| formula | symmetry | method | result |
|---|---|---|---|
| Fe7Al2 | #164 | DFT-PBEsol | C13 69.34 GPa; C33 382.7 GPa; C44 64.51 GPa; largest local magnetic moment (spin contribution) 2.314 μB; Poisson's ratio ν_H in the Hill approximation 0.299; longitudinal wave velocity of the polycrystalline aggregate 6.148 km/s |
| Au2AgZn | #123 | DFT-PBEsol | C13 140.9 GPa; C33 152.2 GPa; C44 57.01 GPa; Poisson's ratio ν_H in the Hill approximation 0.418; longitudinal wave velocity of the polycrystalline aggregate 3.476 km/s; transverse acoustic velocity v_T in polycrystalline form 1.307 km/s |
| TiNiAl2 | #123 | DFT-PBEsol | C13 106.4 GPa; C33 191.2 GPa; C44 117.2 GPa; Poisson's ratio ν_H in the Hill approximation 0.256; longitudinal wave velocity of the polycrystalline aggregate 7.155 km/s; transverse acoustic velocity v_T in polycrystalline form 4.099 km/s |
| ScZrZn2 | #123 | DFT-HSE06 | C13 74.95 GPa; C33 128.0 GPa; C44 81.63 GPa; Poisson's ratio ν_H in the Hill approximation 0.272; longitudinal wave velocity of the polycrystalline aggregate 5.181 km/s; transverse acoustic velocity v_T in polycrystalline form 2.898 km/s |
| Sc3In2YN6 | #164 | DFT-PBEsol | C13 99.31 GPa; C33 365.6 GPa; C44 97.64 GPa; Poisson's ratio ν_H in the Hill approximation 0.249; longitudinal wave velocity of the polycrystalline aggregate 7.532 km/s; transverse acoustic velocity v_T in polycrystalline form 4.354 km/s |
| AgNi2VS4 | #111 | DFT-PBEsol | C13 24.38 GPa; C33 78.95 GPa; C44 7.53 GPa; largest local magnetic moment (spin contribution) 0.492 μB; Poisson's ratio ν_H in the Hill approximation 0.347; longitudinal wave velocity of the polycrystalline aggregate 3.964 km/s |
| Cd5MgSTe5 | #156 | DFT-PBEsol | C13 29.45 GPa; C33 70.46 GPa; C44 11.09 GPa; Poisson's ratio ν_H in the Hill approximation 0.358; longitudinal wave velocity of the polycrystalline aggregate 3.332 km/s; transverse acoustic velocity v_T in polycrystalline form 1.569 km/s |
| Ba2ScO3F | #129 | DFT-HSE06 | C13 58.82 GPa; C33 127.1 GPa; C44 35.64 GPa; Poisson's ratio ν_H in the Hill approximation 0.289; longitudinal wave velocity of the polycrystalline aggregate 5.204 km/s; transverse acoustic velocity v_T in polycrystalline form 2.835 km/s |